Computed values

Q: What does ωB97M-V/SMD//B3LYP-D4 with 12 explicit outer waters give for the monoanion [MoO2(C7H4O3)(OH)(H2O)]⁻ in water solution (octahedral, singlet, ligand bound by 1 carboxyl O and 1 phenolic O; ligand, in any protonation state: salicylate)?
A: The total intrinsic atomic orbital charge on the outer waters is -0.10 e.

Task: estimate the r²SCAN+rVV10 result for polar orthorhombic (Pca21) Hf0.5Zr0.5O2 with La on 6.25% of the cation sites and H on 3.12% of the anion sites (stress-free, one quasi-random Hf15Zr15La2O62H2 cell, uniform polarization reversal through the tetragonal structure) (remark: not checked against measurements).
Answer: switching barrier 65.7 meV per formula unit, energy of the reversed state relative to the start, with the dopants left in place 39.3 meV per formula unit and spontaneous polarization (half the charge switched along c) 48.2 μC/cm²

Task: estimate the PBEsol on HSE06 geometries result for the Mg_{Hf}–La_{Hf} complex in HfO2 (hafnium oxide) (Pca21, no. 29) (charge 0, spin 1/2, about C1 symmetry, nucleus: O with 3 Hf at 2.05 to 2.24 Å, 2.48 Å from the atom with the most spin) (remark: the electron may be partly the host's own).
Answer: isotropic ¹⁷O hyperfine coupling a -16.1 MHz, axial ¹⁷O hyperfine coupling b (A∥ = a + 2b) -25.9 MHz, quadrupole coupling eQVzz/h of ¹⁷O 2.03 MHz and net spin on the atom (in its Voronoi cell) 0.165 electrons

Task: estimate the r²SCAN+rVV10 result for one CO2 molecule on suspended monolayer h-BN containing an 16-atom pore of four rings fused as in pyrene, edged by 10 atoms each terminated with one H (at the permeation transition state, relaxed defect with two inequivalent sides, one labeled upper).
Answer: calculated gap between the filled and empty levels at Γ (in a periodic sheet of 122 atoms) 5.02 eV

Task: estimate the r²SCAN result for a regular Si-O bond near the Si4O5N2/Si(001) interface (1.3 Å into the Si from interface 2, total charge 0, reaction: Si-O + H2 → Si-H + H-O) (remark: one path at one site in one model; not checked against measurements).
Answer: forward barrier 1.15 eV, reverse barrier 1.09 eV and reaction energy (final less initial state) 0.06 eV

Task: estimate the ωB97X-D3(BJ) result for the gas-phase abstraction Cu(P(CH3)3)(acac) + CH3 → Cu(P(CH2)(CH3)2)(acac) + CH4 (acac: acetylacetonate).
Answer: Hirshfeld charge on the Cu in the first product 0.46 e, C-H distance (new bond in the second product) 1.10 Å, C-H Mayer bond order (new bond in the second product) 1.00 and Hirshfeld charge on the C in the second product -0.17 e

Task: estimate the optB88-vdW//rev-vdW-DF2 result for TiCl4* → TiCl3* + Cl* on H-precovered, Al-terminated Al3Ti(110) (17.1 H/nm²) (A = 1.4 nm²) (remark: the same calculation in rev-vdW-DF2 missed its lab check on clean surfaces' barriers; the search may have missed a lower arrangement of the layer).
Answer: energy of the transition state relative to the gas-phase reactant -1.33 eV

Task: estimate the HISS result for interstitial O near the interface of amorphous Al2O3 on amorphous InGaZnO4 (2.3 Å into the amorphous Al2O3 from interface 1, bonded to 1 Al + 1 In + 1 O at charge +1, bonded to 2 Al + 1 In at charge -2) (remark: one site in one model; a metastable level in HSE06; includes a wider rearrangement of the stack; the defect moves or rebonds away from this site; not converged with the cell's size; its depth differs with its charge; the same calculation in HSE06 missed its lab check).
Answer: transition level above valence band of amorphous InGaZnO4 (-1/-2) 1.74 eV

Task: estimate the PBEsol ΔSCF on r²SCAN+rVV10 geometries result for a C atom (in a molecule with no bond to the surface; bonded to 4 C) of intact adsorbed tBuCOOH on (101) surface of α-cristobalite SiO2 bearing 2.4 trimethylsiloxy and 2.4 OH groups per square nanometer (adsorbed at an areal density of 0.61/nm²) (remark: its lab check passed, but had no case like this; one of several forms of this termination; at best metastable, as a reacted form is lower).
Answer: core-level C 1s binding energy (from the vacuum level of the adsorbate-free surface, calibrated to one measured line) 290.60 eV

Task: estimate the RPBE//rev-vdW-DF2 result for the reaction Ru(Me-amd)2(CO)2* → Ru(CH3NC(CH3)NCH2)(Me-amd)(CO)2* + H* on Ru(0001) precovered with 5.0 CH3 per nm² (1.59 nm² cell, Me-amd: N,N'-dimethylacetamidinate) (remark: the reactant is unbound in this method, so this means little).
Answer: activation barrier from the adsorbed reactant 0.54 eV

Task: estimate the r²SCAN molecular dynamics result for one impact of a neutral 5 eV H atom on (2×1)-reconstructed Si0.5Ge0.5(100) surface with every dimer atom capped by a single Cl (incident along the surface normal, on a trajectory passing 0.53 Å from the Cl atom 2.0 Å above the top and 1.22 Å from the Ge atom at the top, substrate at 0 K, depth measured down from the topmost host atom, negative above it) (remark: one trajectory, not a mean).
Answer: gain in potential energy (at 11.4 fs) 0.17 eV, gain in potential energy (at 13.5 fs) 0.11 eV, gain in potential energy (at 17.7 fs) 0.25 eV, gain in potential energy (at 19.8 fs) 0.19 eV, gain in potential energy (at 21.9 fs) 0.07 eV and gain in potential energy (at 26.1 fs) -0.01 eV

Task: estimate the r²SCAN+rVV10//rev-vdW-DF2 result for the reaction Sc(N(CH3)2)2* + H* → Sc(N(CH3)2)* + HN(CH3)2* on Sc/Si-terminated ScSi(010) (axes c < a < b) (remark: the same calculation in rev-vdW-DF2 missed its lab check; the saddle is only one stage's, and another may be higher; a lower minimum lies just before the saddle; DFT didn't follow the whole path).
Answer: activation barrier from the separately adsorbed reactants 1.72 eV

Q: What does HSE06 on r²SCAN+rVV10 geometries give for ZrO2 (monoclinic, P21/c) (pinned to the (101) surface mesh of the polar phase at +3% biaxial strain, own lowest-energy film orientation) (remark: not checked against measurements)?
A: The highest filled level relative to the polar Pca21 film's (aligned at the anions) is -0.27 eV and the lowest empty level relative to the polar Pca21 film's (aligned at the anions) is -0.04 eV.

Task: estimate the optB86b-vdW result for a bilayer of GaSe-type In2SSe (Se-In-In-S from the bottom) on GaSe-type In2SSe (S-In-In-Se from the bottom) sliding from AbbA BaaB to AbbA CbbC stacking (sites lettered from the bottom, anions in capitals) (remark: not checked against measurements).
Answer: lattice constant (fixed at the lone layer's) 3.945 Å

Q: What does TASK give for near-interface C_O after H addition in a stack of amorphous Al2O3 on (001)-oriented bixbyite In2O3 (at a depth of 2.5 Å from interface 1 in bixbyite In2O3) (remark: one site in one model; a metastable level in HSE06; the passivant doesn't stay bonded at the defect; includes a wider rearrangement of the stack; its depth differs with its charge; the same calculation in HSE06 missed its lab check)?
A: The transition level above valence band of bixbyite In2O3 (+5/+4) is 1.93 eV and the transition level above valence band of bixbyite In2O3 (+4/+3) is 0.78 eV.

Q: What does LAK on r²SCAN geometries give for an O atom (bonded to 1 Ga and 2 Zn; 3.40 Å from the defect) at an O vacancy (charge 0; the missing O was bonded to 2 Ga and 1 Zn; nearest metals Ga at 1.3 Å, Ga at 1.5 Å, Zn at 2.6 Å, Zn at 3.1 Å and Zn at 3.1 Å) in gallium zinc oxide (amorphous, 1 Ga per 5 Zn) (remark: such values missed their lab check; a learned potential made the glass)?
A: The quadrupole coupling C_Q of ¹⁷O is 3.82 MHz.

Q: What does LAK on r²SCAN geometries give for a Ga atom (with a share of the trapped electrons; neighbours O at 1.89, 1.94 and 2.01 Å; nearest metal Zn at 2.47 Å; 1.8 Å from the defect) at an O vacancy holding one H (charge -1; as H on metal; the missing O was bonded to 1 In, 1 Ga and 1 Zn; nearest metals Zn at 1.5 Å, Ga at 1.8 Å, In at 2.0 Å, Ga at 2.7 Å and Zn at 3.5 Å) in In-Ga-Zn oxide (amorphous, 2:1:1 metal atomic ratio) (remark: such values missed their lab check; a learned potential made the glass; the structure isn't a minimum in HSE06; it may ionize in a larger cell; metals trap two of the electrons, and in HSE06 such forms are almost never as stable as charge +1)?
A: The quadrupole coupling C_Q of ⁷¹Ga is -26.6 MHz and the field-gradient asymmetry η is 0.31.

Q: What does binary-encounter-Bethe (BEB) theory on G0W0 levels//ωB97X-D3(BJ) give for gaseous Sc(NMe2)2(OH) (name: bis(dimethylamido)(hydroxo)scandium) (remark: not checked against measurements)?
A: The total electron-impact ionization cross section at 8 eV is 0.00843 Å², the total electron-impact ionization cross section at 10 eV is 0.753 Å², the total electron-impact ionization cross section at 12 eV is 1.84 Å², the total electron-impact ionization cross section at 15 eV is 4.27 Å², the total electron-impact ionization cross section at 20 eV is 9.51 Å² and the total electron-impact ionization cross section at 30 eV is 16.8 Å².

Task: estimate the r²SCAN+rVV10 on rev-vdW-DF2 geometries result for an ordered monolayer of the carboxylic acid C13H10O2 (R-COOH → RCOO* + ½ H2, R = biphenyl-4-yl) on uncoated NiAl(110) substrate (packing density 3.46 molecules/nm², 2 per supercell) (remark: this kind of calculation missed its lab check; such changes were mostly too negative).
Answer: change in work function on coating -1.94 eV

Task: estimate the LC-ωPBE-D3(BJ)/SMD//B3LYP-D4 result for the aqueous oxidation of the Si-H bond of Si-H at a corner of a ten-atom cage cut from silicon and capped with H, as on a (111) face (a cluster model of silicon) by H2O2 with F⁻ (extra explicit H2O: 3, etchant: 1 M and preassociated, oxidation: multistep) (remark: this method missed its lab check).
Answer: Gibbs energy barrier at 25 °C (largest rise from the reactants or any minimum reached first) 157.1 kJ/mol and log10 of the Eyring rate per bond in s⁻¹ (25 °C, 1 mol/L of preassociated etchant) -14.7

Task: estimate the RPBE//r²SCAN+rVV10 result for the removal of one surface atom as AlF3(g) on F-containing a-Al2O3 after O → 2 F exchange at 5.4 O/nm² (rearranged structure) (cell area 1.11 nm²) (remark: not checked against measurements; a rebuilt layer, which a real surface needn't reach; an upper bound; one patch of a glass that a learned potential made).
Answer: removal energy (at the easiest site found, with any ligands taken from the surface) 2.33 eV

Task: estimate the r²SCAN-D4/SMD//B3LYP-D4 result for the acid hydrolysis of the Si-O bond in Si(OH)3-OH by aqueous H3O⁺ (1 extra explicit H2O, 1 M etchant, associative mechanism) (remark: this method missed its lab check; with so few waters the separated reactants lie too high, so the etchant seems too reactive).
Answer: Gibbs energy of the reactant complex relative to the separated reactants (25 °C) 19.8 kJ/mol, Gibbs energy of the intermediate relative to the separated reactants (adduct, 25 °C) 60.2 kJ/mol and Gibbs energy of the product complex relative to the separated reactants (25 °C) 20.0 kJ/mol

Task: estimate the HSE06 result for the Bi_{B} defect in cubic BAs (F-43m, no. 216) (total magnetization (μB): 0 for q = +2, 1 for q = +1) (remark: such values missed their lab check).
Answer: relaxation energy (charge +2, from the geometry of charge +1) 0.08 eV, Huang Rhys factor (charge +2, from the geometry of charge +1) 2.4, effective phonon energy (charge +2, along the +2/+1 configuration coordinate) 34 meV, relaxation energy (charge +1, from the geometry of charge +2) 0.08 eV, Huang Rhys factor (charge +1, from the geometry of charge +2) 2.5 and effective phonon energy (charge +1, along the +2/+1 configuration coordinate) 33 meV

Task: estimate the r²SCAN+rVV10//rev-vdW-DF2 result for the reaction Ni(Me-amd)2(g) + 4 O2(g) → Ni(s) + 4 CO2(g) + 4 HCN(g) + 7 H2(g) (Me-amd: N,N'-dimethylacetamidinate) (remark: this method missed its lab check, putting depositions too far uphill).
Answer: electronic reaction energy -7.93 eV, reaction free energy with each gas at 1 bar (200 °C) -15.72 eV, reaction free energy with each gas at 1 bar (300 °C) -17.01 eV and reaction free energy with each gas at 1 bar (400 °C) -18.32 eV

Task: estimate the HSE06 result for Hf-site Ge near the a-HfO2/a-SiO2 interface (interface 2, depth 0.1 Å into a-HfO2, 7 oxygen neighbors) (remark: one site in one model; not converged with the cell's size; this method missed its lab check).
Answer: effective correlation energy U (charge 0) 3.59 eV

Task: estimate the PBE0-D3(BJ)//ωB97X-D3(BJ) result for the protonolysis reaction In(CH3)2Cl(g) + HCl(g) → In(CH3)Cl2(g) + CH4(g) (remark: the same calculation in ωB97M-V missed its lab check on activation energies).
Answer: activation enthalpy at 298 K (from separated reactants, singlet path) 23.6 kJ/mol

Task: estimate the collision-limit rate theory on CCSD(T)//ωB97X-D3(BJ) result for the gas-phase ligand-exchange reaction WH3Br2 + AlH3 → WH4Br + AlH2Br (remark: not checked against measurements; no saddle was found, and the real rate may be far lower; the pair may be trapped as a complex; strong spin-orbit coupling is left out).
Answer: log10 of an upper bound on the rate constant in cm³ molecule⁻¹ s⁻¹ (100 °C, high-pressure limit) -9.5, log10 of an upper bound on the rate constant in cm³ molecule⁻¹ s⁻¹ (200 °C, high-pressure limit) -9.4, log10 of an upper bound on the rate constant in cm³ molecule⁻¹ s⁻¹ (300 °C, high-pressure limit) -9.3 and log10 of an upper bound on the rate constant in cm³ molecule⁻¹ s⁻¹ (400 °C, high-pressure limit) -9.3

Q: What does PBEsol + Landauer transport give for the ruthenium impurity at a Σ13 (320)/[001] symmetric tilt grain boundary in face-centered cubic copper (dopant on Cu site, 4.34 dopant atoms/nm²) (remark: the same calculation in r2SCAN missed its lab check on pure metals' clean boundaries; what a magnetic solute adds depends strongly on the functional; the functionals differ on the solute's moment; may not be converged; its magnetic state is unsure)?
A: The specific resistance of one spin channel alone (spin up) is 1.17 fΩ m² and the specific resistance of one spin channel alone (spin down) is 1.17 fΩ m².

Task: estimate the optB88-vdW//rev-vdW-DF2 result for the reaction 32/5 Ti5Si3(s) + TiCpCl3(g) → 24/5 Ti5Si4(s) + 3/2 TiCl2(s) + 5/2 TiH2(s) + 5 TiC(s) (remark: this method missed its lab check, putting depositions too far uphill).
Answer: electronic reaction energy -10.07 eV, reaction free energy with each gas at 1 bar (200 °C) -8.82 eV, reaction free energy with each gas at 1 bar (300 °C) -8.47 eV and reaction free energy with each gas at 1 bar (400 °C) -8.12 eV

Q: What does r²SCAN give for N at a vacancy trap on the B sublattice of TiB2 (titanium boride) (P6/mmm, no. 191) (N adjacent to 3 B) (remark: not checked against measurements)?
A: The binding energy of interstitial N to the vacancy (positive if they attract, without zero-point energy) is 4.88 eV and the binding energy of interstitial N to the vacancy (positive if they attract, with zero-point energy) is 4.93 eV.

Q: What does HSE06 on r²SCAN+rVV10 geometries give for Al- and Cl-doped o-ZrO2 (Pca2₁), Al on 3.12% of cation sites and Cl on 1.56% of anion sites (zero pressure, one Zr31AlO63Cl SQS) (remark: not checked against measurements)?
A: The calculated band gap (counting any defect levels) is 5.5 eV.

Task: estimate the PBE0-D3(BJ)/SMD//B3LYP-D4 with 12 explicit outer waters result for the aqueous equilibrium [Pt(OH)4(H2O)2] + C2H8N2 ⇌ [Pt(C2H8N2)(OH)4] + 2 H2O (ligand, in any protonation state: ethylenediamine) (remark: not checked against measurements, and ωB97M-V/SMD's mean absolute error on binding constants is 2.5 log units; a structure keeps a stray imaginary mode).
Answer: log10 of the equilibrium constant at 25 °C 27.2